DFT results

AlMoV4 (#123) was studied in PET-OMat-S (machine-learned potential), where its atomic volume equals 14.1 Å³/atom.